Calculations on C on Si's site next to Pt on Si's site in diamond cubic Si (space group Fd-3m) (charge 0) with DFT (r2SCAN) (remark: such values missed their lab check; one k-point can split like atoms by about 0.3 eV; the frozen core may make Si's shifts 10 to 20% too large) yield an initial-state ΔE_B(Si 2p) w.r.t. perfect crystal (avg. of 2 atoms at r = 2.5 Å from defect center, lower-valued of 2 site types at this r) of 0.41 eV, an initial-state Si 2p core-level shift (CLS, binding-energy scale) from pristine bulk for one atom in the shell 2.5 Å from the defect center, higher in value of the shell's 2 site classes of 0.44 eV, a silicon 2p initial-state core-level shift (CLS) in binding energy with respect to the pristine crystal, for the one atom with the lower value among 2 inequivalent types 3.1 Å from the center of the defect of 0.41 eV, an initial-state ΔE_B(Si 2p) w.r.t. perfect crystal (avg. of 2 atoms at r = 3.1 Å from defect center, higher-valued of 2 site types at this r) of 0.47 eV, an initial-state contribution to the Si 2p XPS binding-energy shift from the pristine crystal, averaged over 5 atoms 3.8 Å from the defect centre of 0.00 eV and an initial-state contribution to the Si 2p XPS binding-energy shift from the pristine crystal, averaged over 3 atoms 4.5 Å from the defect centre of -0.14 eV.
With RPBE//PBE0-D3(BJ), we obtain for the gas-phase reaction BH2OH → BH2O + H (remark: not checked against measurements) an enthalpy of reaction at 298 K of 371.9 kJ/mol.
Calculations on the reaction CH3C(CH)NC* → CH3CCH* + CN* on Co/Si-terminated CoSi(100) with RPBE//rev-vdW-DF2 (remark: not checked against measurements) yield an energy change of the surface reaction, each species adsorbed on its own of 0.35 eV.
With RPBE on r2SCAN geometries, we obtain for Ge_Al at the (110) APB in AlNi (space group Pm-3m, cubic) (with a shift of 1/2[1-11], after sliding sideways from the ideal structure) (remark: not checked against measurements) a segregation energy at the site closest to the fault plane (negative = bound) of -0.299 eV.
Calculations on one adsorbed F atom on an Ag(111) substrate with DFT (PBEsol) (remark: not checked against measurements) yield an adatom adsorption energy, E_ads = E(slab+atom) − E(slab) − E(atom) of -3.839 eV.
Calculations on the reaction O-H* + Ru(tmm)(CO)3 → O-Ru(CO)3(tmm·H)* (Ru(tmm)(CO)3 = tricarbonyl(trimethylenemethane)ruthenium) at a full inhibitor layer of (dimethylamino)trimethylsilane (bound by SiMe3(NMe2) + H* → SiC3H9* + C2H7N; 2.7 per nm²) on OH-terminated amorphous Al2O3 (7.2 OH nm⁻²) (1.11 nm² cell) with r2SCAN+rVV10 (remark: one patch of a glass that a learned potential made; the slab has a lower form) yield a Bader net atomic charge of the reacting O at the saddle point of -1.61 e, a Bader net atomic charge of the reacting H at the saddle point of 0.29 e, a Bader net atomic charge of the reacting Ru at the saddle point of 0.95 e and a Bader net atomic charge of the reacting C at the saddle point of -0.24 e.
Calculations on a C atom (in C2H5; bonded to 2 H and C, and to 3 Mo of the surface) of reacted AlEt3 (split into C4H10Al (on Mo) and C2H5 (on Mo)) on bare Mo(110) (coverage 0.89 per nm²) with PBEsol ΔSCF on r2SCAN+rVV10 geometries (remark: not checked against measurements; other products may be lower) yield a core-level C 1s binding-energy shift (relative to C bonded to 2 H, C and Al in gaseous AlEt3, after adding the adsorbate-free surface's work function) of 0.12 eV.
Calculations on the product-side complex on the gas-phase pathway from Al(CH3)3 + Si(NH2)4 to Al(CH3)2(NH2) + Si(CH3)(NH2)3 (singlet; second reactant: a molecular model of an amino group; surface modeled: silicon nitride) with ωB97X-D3(BJ) yield a length of the Al–C bond that is cleaved in the reaction of 3.71 angstrom, a MBO of the Al–C bond that breaks in the reaction of 0.00, a length of the Si–N bond that is cleaved in the reaction of 3.44 angstrom, a MBO of the Si–N bond that breaks in the reaction of 0.03, a r_Al–N (bond formed during the reaction) of 1.84 angstrom and a Mayer bond order (MBO) of the Al–N bond created during the reaction of 0.95.
With r2SCAN-D4/SMD//B3LYP-D4, we obtain for aqueous acid attack by H3O⁺ on cluster-modeled GeS2 (GeH2(OH)-SGeH3) with hydrolytic Ge-S bond rupture (3 further explicit waters, etchant at 1 mol/L, direct path with no adduct) (remark: this method missed its lab check; the change with temperature is unreliable; probably too high, as the hydronium must stay beside the bond) a log10 of the pseudo-first-order Eyring rate constant per bond in s⁻¹ at 80 °C and 1 mol/L etchant of -2.1 and a log10 of the pseudo-first-order Eyring rate constant per bond in s⁻¹ at 160 °C and 1 mol/L etchant of -1.1.
Calculations on a single Mn dopant replacing a host atom 2.1 Å under the Cu(111) surface with rev-vdW-DF2 yield a vertical offset of Mn above the highest atoms of the clean substrate of -2.00 angstrom, an off-site relaxation distance of manganese of 0.06 angstrom, a r(Mn–nearest Cu) of 2.54 angstrom, an atoms-in-molecules (AIM) charge of manganese of 0.56 e, a change in the slab's magnetic moment of 3.9 μB and a greatest distance moved by a host atom of 0.06 angstrom.
Calculations on the reaction [C2H4O]H* + MoO2Cl2 → [C2H4O]MoO2Cl* + HCl at a full inhibitor layer of ethanol (bound by EtOH → C2H5O* + ½ H2; 4.2 per nm²) on clean (111) facet of Pt (1.67 nm² cell) with r2SCAN+rVV10 (remark: an unconfirmed saddle; the reference layer relaxed to a lower form) yield a H–Cl distance between the reacting atoms in the transition state of 1.43 angstrom, a Mo–O distance between the reacting atoms in the transition state of 2.01 angstrom, an O–H distance between the reacting atoms in the transition state of 1.37 angstrom and a Mo–Cl distance between the reacting atoms in the transition state of 2.93 angstrom.
Calculations on a neutral O atom interacting with a neutral Ir atom in vacuum (lowest electronic state found, head-on collision, by centre-of-mass energy) with scalar-relativistic LDA (remark: not checked against measurements) yield a turning-point distance for a collision energy of 300 eV of 0.681 angstrom, a turning-point distance for a collision energy of 1000 eV of 0.485 angstrom and a turning-point distance for a collision energy of 3000 eV of 0.3294 angstrom.
Calculations on H2O adsorbed on H-terminated 4H-SiC(0001), with one H on each top Si atom (coverage 1.02 per nm², intact) with r2SCAN+rVV10 yield a net QTAIM charge of the adsorbate of -0.01 e and a vacuum level shift upon adsorption of 0.01 eV.
With LAK on r2SCAN geometries, we obtain for a Zn atom (bonded to 4 O at 1.86 to 2.11 Å) in amorphous In-Ga-Zn oxide (In:Ga:Zn = 1:3:6) (defect-free, quenched sample 1) (remark: such values missed their lab check; a learned potential made the glass) a ⁶⁷Zn NMR quadrupolar coupling parameter C_Q of 27.5 MHz.
Calculations on an O vacancy in amorphous InGaZnO4 of low density (4.75 g/cm³) (mean over sites, Fermi level at the conduction band minimum, against ½O2) with hybrid DFT (HSE06) (remark: a learned potential made the glass; not checked against measurements) yield an energy of formation for charge state +2 of 4.16 eV and an energy of formation for charge state 0 of 3.25 eV.
With PBE0-D3(BJ)/SMD//B3LYP-D4, we obtain for the cleavage of the Si–Ge bond by aqueous F⁻ in the Si(GeH3)3-GeH3 cluster model of SiGe (3 further explicit waters, etchant at 1 mol/L, associative path) (remark: this method missed its lab check; no saddle was found, so a constrained structure stands in for it) a Gibbs energy at 25 °C of the second transition state, where the silicon–germanium bond breaks, referenced to infinitely separated reactants of 109.4 kJ/mol.
Calculations on atomic F adsorbed on chlorinated monoclinic HfO2(-111), with 2.3 terminal Cl and 6.9 bridging Cl per nm² (coverage 0.76 per nm²) with r2SCAN+rVV10 yield a closest bonding distance of adsorbate F to surface Hf of 2.14 angstrom.
With transition-state theory on HSE06-D3(BJ)//r2SCAN+rVV10, we obtain for the reaction GeH4(g) → GeH3* + H* (dissociative adsorption) at neighbouring atoms of two dimers in one row (bare Ge and bare Ge) on clean Si(001)-(2×1) surface (2.36 nm² cell) (remark: r2SCAN+rVV10 missed its lab check on barriers; a state with two lone dangling bonds may have a lower, spin-polarized form) a log10 of the reaction rate per free site in s⁻¹ from the gas at 1 Torr and 400 °C of 1.5, a log10 of the reaction rate per free site in s⁻¹ from the gas at 1 Torr and 600 °C of 1.9, a log10 of the reaction rate per free site in s⁻¹ from the gas at 1 Torr and 800 °C of 2.1, a log10 of the reaction rate per free site in s⁻¹ from the gas at 1 Torr and 1000 °C of 2.4, a log₁₀ of the first-order rate constant for reaction from the adsorbed state, in s⁻¹, at 400 °C of 7.3 and a log₁₀ of the first-order rate constant for reaction from the adsorbed state, in s⁻¹, at 600 °C of 8.3.
With CCSD(T)//ωB97X-D3(BJ), we obtain for the formation of the CuF⁺/H⁻ ion pair in electron collisions with free CuHF molecules (remark: not checked against measurements) a thermochemical threshold at 0 K of 11.63 eV.
With ωB97M-V//ωB97X-D3(BJ), we obtain for dissociative electron attachment to gas-phase GeH2 yielding H⁻ and GeH (remark: not checked against measurements) a thermochemical threshold at 0 K of 2.14 eV.
Calculations on MgCp2 adsorbed on bare NiSi(010), in the setting Pnma, whose b is the shortest axis (coverage 0.89 per nm², reacted: split into MgC5H5 (on Ni) and C5H5 (on Ni and Si), 5 Mg-C bonds opened) with rev-vdW-DF2 (remark: not checked against measurements; the thin slab distorts; the surface is metastable, as it has a lower form; other products may be lower) yield an E_ads for reactive adsorption from the gas phase (negative if exothermic) of -2.09 eV.
Calculations on the formation of the WF3⁺/F⁻ ion pair in electron collisions with free WF4 molecules with PBE0-D3(BJ)//ωB97X-D3(BJ) (remark: not checked against measurements; a ground state's spin is unsure) yield a thermochemical threshold at 0 K of 10.50 eV.
With transition-state theory on HSE06-D3(BJ)//r2SCAN+rVV10, we obtain for the reaction O-H* + Mo(MeCp)(CO)2(NO) → O-Mo(CO)2(NO)* + MeCpH (Mo(MeCp)(CO)2(NO) = dicarbonyl(methylcyclopentadienyl)(nitrosyl)molybdenum) on OH-terminated amorphous TiO2 (4.1 OH nm⁻²) (1.46 nm² cell, gas at 10 Pa) (remark: r2SCAN+rVV10 missed its lab check on sticking probabilities; one patch of a glass that a learned potential made) a log10 of net reaction events per site per second at 150 °C, disregarding competing reactions of -3.3, a log10 of net reaction events per site per second at 250 °C, disregarding competing reactions of -2.1, a log10 of net reaction events per site per second at 350 °C, disregarding competing reactions of -1.5 and a log10 of net reaction events per site per second at 450 °C, disregarding competing reactions of -1.3.
Calculations on a Ga atom (bonded to 4 O; 2.93 Å from the defect) at an O vacancy holding one H (charge +1; as H on metal; the missing O was bonded to 3 Ga; nearest metals Ga at 1.7 Å, Ga at 2.0 Å, Ga at 2.0 Å, Ga at 2.9 Å and Ga at 3.1 Å) in am-Ga2O3 with DFT (r2SCAN) (remark: not checked against measurements; a learned potential made the glass; without the cell's charged background, about 0.2 eV higher per unit of positive charge; with the core hole its sign may differ) yield a Ga 1s XPS binding energy shift (initial-state approximation) referenced to the mean of all Ga sites in the defect-free film of 1.00 eV and an initial-state ΔBE(Ga 1s) vs. the same atom without the defect of 0.34 eV.
With DD-RSH-CAM, we obtain for an indium-for-arsenic substitution (In_As) in α-As2Se3 (on the 4e site with 3 Se neighbours at a mean 2.42 Å) (remark: a charge may not be stable; a lower state may be missing) a (-/2-) CTL above the VBM of 1.99 eV and a (-/2-) CTL below the CBM of 0.19 eV.
With PBE0-D3(BJ)//ωB97X-D3(BJ), we obtain for the vapor-phase conversion of IrCl(CO)2 into IrH(SiHCl2)Cl(CO)2 via SiH2Cl2 oxidative addition (remark: the same calculation in ωB97M-V missed its lab check on transition metals' reaction enthalpies) a ΔH_rxn at 298 K of -126.6 kJ/mol.
Calculations on N2H4* dissociation into NH2NH* + H* on the Ru(0001) surface at an acac coverage of 1.9 nm⁻² (1.59 nm² cell, acac: acetylacetonate) with optB88-vdW//rev-vdW-DF2 (remark: the same calculation in rev-vdW-DF2 missed its lab check on clean surfaces' barriers; the barrier may be far too high, as the path may not begin at the reactant's lowest pose) yield an E_TS − E_IS, with the adsorbed reactant as initial state of 1.53 eV and an activation barrier for the back reaction starting from separately adsorbed products of 1.42 eV.
Calculations on Fe on Ga's site in wurtzite GaN (space group P63mc) (charge +1, 4 unpaired electrons) with DFT (PBEsol) (remark: its small supercell probably lowers the symmetry; from a small supercell, whose images affect the defect strongly; sensitive to a small gap between the defect's levels) yield an on-site IFC of Fe (softest axis) of 12.6 eV/Å², an on-site force constant of Fe along the intermediate principal axis of 20.8 eV/Å² and an on-site IFC of Fe (stiffest axis) of 22.0 eV/Å².
With B2GP-PLYP-D3(BJ)//ωB97X-D3(BJ), we obtain for gaseous n-C3F7OCH3 (name: heptafluoropropyl methyl ether) (remark: not checked against measurements) an adiabatic ionization potential (cation consists of loosely bound fragments) of 10.92 eV, an adiabatic electron affinity (optimised anion fragmented but still loosely held together) of 0.84 eV and an anion VDE (anion is a weakly bound complex of fragments) of 5.54 eV.
Calculations on the etch step (*O)3SiF + Cl2(g) → (*O)2SiClF + *OCl (Cl2 breaking the Si-O back bond) on amorphous SiO2 with 4.1 OH per nm² (at the Si that starts bonded to F at 1.58, O at 1.60, O at 1.61 and O at 1.63 Å, whose 1.63 Å bond breaks, 1.45 nm² cell) with RPBE//r2SCAN+rVV10 (remark: r2SCAN+rVV10 missed its lab check on barriers; a lower path may exist; one patch of a glass that a learned potential made; one site of one small amorphous model; the reference surface relaxed to a lower form; the surface is metastable, as it has a lower form) yield an activation energy E_a with respect to the adsorbed reactant state of 2.96 eV, an energy of the transition state with respect to the infinitely separated reactants of 3.13 eV, a reverse barrier height of 2.29 eV and an overall reaction barrier, taken as the greatest climb from any state to one after it of 3.13 eV.
With DD-r2SCAN, we obtain for a gallium monovacancy (V_Ga) in AsGa (net spin 1 μB at charge -2 and 0 μB at charge -3) (remark: from an extrapolated curve; such barriers missed their lab check, and real ones can be far lower) a Marcus barrier for conduction-band electron capture by the -2 charge state of 0.21 eV and a Marcus activation energy for hole capture by the defect in charge state -3 of 0.40 eV.
Calculations on the reaction Si-N + H2 → Si-H + H-N of one molecule with one Si-N bond in a-SiOCN containing 11 at.% H (Si40O40N18C10H14 cell) (at one 1.74 Å bond picked for a low transition state, with the attacked Si bonded to 1 O, 1 N and 2 C, and the leaving N to 1 H and 2 Si at angles of 113° and 121° to the bond) with r2SCAN+rVV10 (remark: this method missed its lab check on reaction energies; the glass is a bond-switching model) yield a Δ_rG at 25 °C and gas partial pressures of 1 bar each of 1.34 eV, a Δ_rG at 400 °C and gas partial pressures of 1 bar each of 1.80 eV and a Δ_rG at 900 °C and gas partial pressures of 1 bar each of 2.43 eV.